Simulation summary

We ran HSE06 on Y on Ge's site in rutile GeO2 [P42/mnm] (charge 0, spin 1/2, about Cs symmetry, nucleus: Ge with 6 O at 1.87 to 1.92 Å, 3.22 Å from the atom with the most spin) (remark: the isotropic part lacks core polarization) and found that its ⁷³Ge hyperfine principal value A_1 (ordered by increasing magnitude) is 1.16 MHz, its intermediate-magnitude principal value of the ⁷³Ge hyperfine tensor is 1.33 MHz and its principal component of A(⁷³Ge) with the largest absolute value is 1.34 MHz.
We ran BEEF-vdW on rev-vdW-DF2 geometries on an ordered monolayer of the alkyne C8H6 (R-C≡CH → RCC* + ½ H2, R = phenyl) on pristine (111) facet of Ag (2-molecule cell, 4.63 molecules/nm²) (remark: not checked against measurements) and found that its reaction energy per molecule relative to the uncoated surface and gas-phase molecules (negative = favorable) is -0.05 eV and its substrate workfunction (WF) before SAM deposition is 4.65 eV.
We ran rev-vdW-DF2 on the band of the symmetric Rh-Si stretch of SiH bonded to three Rh (one mode per cell) at the reacting site before the step SiH3* → SiH2* + H* (earlier: SiH4 dissociates at its bond to H) on bare Rh(111) (1.0 nm² cell) (remark: such values missed their lab check in r2SCAN+rVV10; two H had left the Si atom beforehand, which the equation doesn't show) and found that its harmonic normal-mode frequency is 433 cm^-1.
When a vacancy of In beside an adatom of H in free-standing monolayer InSe is calculated with rev-vdW-DF2 (remark: a lower state was found; such values missed their lab check), the (2+/0) level relative to the valence band maximum is -0.17 eV, the (2+/0) level's depth below the conduction band minimum is 1.63 eV and the ε(+2/0) − E_vac is -6.32 eV.
We ran r2SCAN+rVV10//rev-vdW-DF2 on the reaction SiH3CH3* → CH3* + SiH3* on Si-terminated tetragonal MoSi2(112) precovered with 6.5 Br per nm² (1.24 nm² cell) (remark: the same calculation in rev-vdW-DF2 missed its lab check on clean surfaces' barriers; the surface itself rearranges; the layer has a lower arrangement that the search missed; the layer rearranges into a higher form than its reference, and a lower one may exist) and found that its activation energy from the adsorbed reactant is 2.46 eV.
When an O atom (bonded to 4 In; 2.88 Å from the defect) at an O vacancy holding one H (charge -1; as H on metal; the missing O was bonded to 3 In; nearest metals In at 1.9 Å, In at 2.0 Å, In at 2.4 Å, In at 3.0 Å and Ga at 3.5 Å) in amorphous In-Ga-Zn oxide (In:Ga:Zn = 3:2:1) is calculated with r²SCAN (remark: not checked against measurements; a learned potential made the glass; metals trap two of the electrons, and in HSE06 such forms are almost never as stable as charge +1; without the cell's charged background, about 0.2 eV higher per unit of positive charge; with the core hole its sign may differ), the initial-state chemical shift of the O 1s binding energy from its mean in the defect-free film is 0.33 eV and the defect-induced initial-state shift in the O 1s binding energy of the same atom is 0.05 eV.
We ran r2SCAN with HSE06 band edges on a lead atom occupying an aluminum lattice site in cubic ordered Ga0.875Al0.125As [F-43m] (atomically ordered alloy) (remark: this method missed its lab check on levels) and found that its zero-phonon line for hole capture in charge state 0 is 1.32 eV, its Franck-Condon shift d_FC for capture of a hole by a center of charge 0 is 0.14 eV, its mean phonon energy of the q → q + 1 hole-capture transition with q = 0 is 24 meV, its lower bound on the Huang–Rhys factor S for hole capture in charge state 0 is 5.8, its crossing-point barrier for nonradiative multiphonon hole capture by the center in charge state 0 is 2.43 eV and its PL band width W(300 K) for hole capture by the 0 state is 0.21 eV.
We ran rev-vdW-DF2 on a cluster of 2 gold atoms on hydroxylated monoclinic HfO2(-111) with 2.3 terminal OH per nm² and 2.3 bridging OH per nm² (lowest-energy geometry found, no chemical reaction with the support) (remark: the same calculation in r2SCAN+rVV10 missed its lab check) and found that its −E_form per atom of the adsorbed cluster, relative to isolated adatoms (positive = stable) is 1.22 eV, its E_detach (one atom to an isolated adatom) is 2.44 eV, its formation energy per metal atom (reference: bulk metal) is 1.17 eV and its E_b = (E_slab + n E_atom − E_cluster/slab)/n is 2.20 eV.
When the reaction Al* + F* + CF3COOH(g) → Al(CF3COO)* + HF(g) at a top Al atom (originally bonded to 6 F) on α-AlF3(01-12) at its sixfold site (1.92 nm² cell) is calculated with rev-vdW-DF2//r2SCAN+rVV10 (remark: not checked against measurements), the reaction energy for uptake of the ligand is -0.91 eV.
We ran PBEsol on r2SCAN geometries on beryllium diffusion by exchange with a vacancy in cubic C1 Ti1 [Fm-3m] (on the Ti sublattice, in a pair with one Ti vacancy) (remark: the same calculation in r2SCAN missed its lab check; a lower path may be missing; may be too low, as another hop didn't converge) and found that its diffusion activation energy at constant vacancy concentration is 3.64 eV.
When an yttrium atom occupying an aluminum lattice site neighboring a silicon atom occupying an aluminum lattice site in wurtzite AlN [P6_3mc] (charge 0, spin 1/2, about C1 symmetry, nucleus: N with 1 Si at 1.81 Å and 3 Al at 1.90 to 1.96 Å, 1.81 Å from the atom with the most spin) is calculated with DD-PBE0 on HSE06 geometries, the a_iso(¹⁴N) is 46.7 MHz, the dipolar hyperfine coupling T of ¹⁴N (A∥ = A_iso + 2T) is 2.74 MHz, the ¹⁴N nuclear quadrupole coupling constant is 0.96 MHz and the spin density integrated over the atom's Voronoi cell is 0.080 electrons.
We ran HISS on Ta on Hf's site in HfZrO4 [Pc] (net spin 0 μB at charge -3 and 1 μB at charge -4) (remark: such values missed their lab check) and found that its vertical excitation energy from the defect level to the CBM, initial charge state -4 is 1.59 eV.